Calculated properties

TiNaO2 in Pmmn | DFT (r2SCAN) | maximum on-site magnetic moment: 0.57 μB | magnetisation μ0M: 0.00 T | absolute spin polarisation at the Fermi level: 0.0 % | energy change from FM to the most stable non-FM ordering: -50 meV per magnetic atom
YICl in P21/m | r2SCAN+rVV10 | maximum on-site magnetic moment: 0.35 μB | magnetisation μ0M: 0.00 T | energy change from FM to the most stable non-FM ordering: -1.8 meV per magnetic atom
ReK2Cl6 in P4/mmm | hybrid DFT (HSE06) | maximum on-site magnetic moment: 1.98 μB | magnetisation μ0M: 0.14 T | energy change from FM to the most stable non-FM ordering: 22 meV per magnetic atom [observed: ReK2Cl6 (Fm-3m): ordered moment = 2.6 μB (for Re, 4.2 K)]
NiCeSb in P63/mmc | DFT (r2SCAN) | maximum on-site magnetic moment: 1.00 μB | magnetisation μ0M: 0.00 T | absolute spin polarisation at the Fermi level: 0.0 % | energy change from FM to the most stable non-FM ordering: -4 meV per magnetic atom
CrMnMg2O6 in R3 | r2SCAN+U | maximum on-site magnetic moment: 2.68 μB | magnetisation μ0M: 0.61 T | energy change from FM to the most stable non-FM ordering: 9 meV per magnetic atom
CrLi2O3 in C2/m | DFT (r2SCAN) | maximum on-site magnetic moment: 1.64 μB | magnetisation μ0M: 0.00 T | energy change from FM to the most stable non-FM ordering: -9 meV per magnetic atom
KMnO2 in Pmn21 | PBE0 | maximum on-site magnetic moment: 3.28 μB | magnetisation μ0M: 0.00 T | energy change from FM to the most stable non-FM ordering: -53 meV per magnetic atom
CoAsO4 in Imma | r2SCAN+U | maximum on-site magnetic moment: 2.98 μB | magnetisation μ0M: 0.00 T | energy change from FM to the most stable non-FM ordering: -33.2 meV per magnetic atom
HgMnS2 in R3m | DFT (r2SCAN) | maximum on-site magnetic moment: 4.18 μB | magnetisation μ0M: 0.00 T | energy change from FM to the most stable non-FM ordering: -81 meV per magnetic atom
Ni2FeMn in P4/mmm | DFT (r2SCAN) | maximum on-site magnetic moment: 3.64 μB | magnetisation μ0M: 2.04 T | absolute spin polarisation at the Fermi level: 64 % | energy change from FM to the most stable non-FM ordering: 11 meV per magnetic atom
GaFe3HfLu in P-3m1 | DFT (r2SCAN) | maximum on-site magnetic moment: 2.45 μB | magnetisation μ0M: 0.00 T | absolute spin polarisation at the Fermi level: 0.0 % | energy change from FM to the most stable non-FM ordering: -55 meV per magnetic atom
MnBiLaBaO6 in P21 | r2SCAN+U | maximum on-site magnetic moment: 2.67 μB | magnetisation μ0M: 0.00 T | energy change from FM to the most stable non-FM ordering: -8 meV per magnetic atom